the reaction RhH(PF3)3* → Rh(PF3)3* + H* on Rh(111) by harmonic transition-state theory on optB88-vdW//rev-vdW-DF2 (remark: the same calculation in rev-vdW-DF2 missed its lab check on barriers) → log10(k_f/s⁻¹) at 200 °C 12.9, log10(k_f/s⁻¹) at 300 °C 12.9, log10(k_f/s⁻¹) at 400 °C 12.9
metathesis reaction TiBr4 + BCl3 → TiBr3Cl + BBrCl2 in the gas phase by transition-state theory with Eckart tunneling on ωB97M-V//ωB97X-D3(BJ) (remark: not checked against measurements) → log₁₀ of the second-order rate constant (cm³ molecule⁻¹ s⁻¹) in the infinite-pressure limit at 100 °C -21.1, log₁₀ of the second-order rate constant (cm³ molecule⁻¹ s⁻¹) in the infinite-pressure limit at 200 °C -19.7, log₁₀ of the second-order rate constant (cm³ molecule⁻¹ s⁻¹) in the infinite-pressure limit at 300 °C -18.7, log₁₀ of the second-order rate constant (cm³ molecule⁻¹ s⁻¹) in the infinite-pressure limit at 400 °C -18.0
a-Si3N4 surface bearing 4.3 NH2 groups and 4.3 NH groups per nm², reaction N-[C3H7Cl2Si]* + Hf(NMe2)4 → N-Hf(NMe2)3* + [C3H7Cl2Si]NMe2 (Hf(NMe2)4 = tetrakis(dimethylamido)hafnium) at a full inhibitor layer of trichloro(propyl)silane (bound by Si(nPr)Cl3 + H* → SiC3H7Cl2* + HCl; 2.6 per nm²), less one molecule per cell,, 10 Pa gas pressure, 1.16 nm² cell by transition-state theory on rev-vdW-DF2//r2SCAN+rVV10 (remark: not checked against measurements; a higher saddle may lie on the way; from a constrained structure, not a true saddle; its edge-sharing tetrahedra may be unusually reactive; one patch of a glass that a learned potential made; the separated products may be too high; the slab has a lower form; with estimated vibrations) → base-10 logarithm of the per-site net rate in s⁻¹ at 150 °C, assuming no competing reactions -36.6, base-10 logarithm of the per-site net rate in s⁻¹ at 250 °C, assuming no competing reactions -30.9, base-10 logarithm of the per-site net rate in s⁻¹ at 350 °C, assuming no competing reactions -27.0
MoSi2 thermal ALD with alternating MoF5 and SiH3CH3 pulses, MoF5 first, on Si-terminated tetragonal MoSi2(112), doses: 10 Pa for 2 s then 100 Pa for 10 s, with 5 s purges by a mean-field microkinetic model on RPBE//rev-vdW-DF2 (worse than guessing on published processes) (remark: this model missed its lab check; growth from the precursor alone may be false; saturation is unsure, as dense layers rebuild the surface; no growth of MoSi2; that may be false, as this functional puts deposition too far uphill) → net growth per cycle (GPC) of Mo at 100 °C 0.00 atoms/nm², net growth per cycle (GPC) of Si at 100 °C 0.00 atoms/nm², net growth per cycle (GPC) of Mo at 300 °C 0.00 atoms/nm², net growth per cycle (GPC) of Si at 300 °C 0.00 atoms/nm²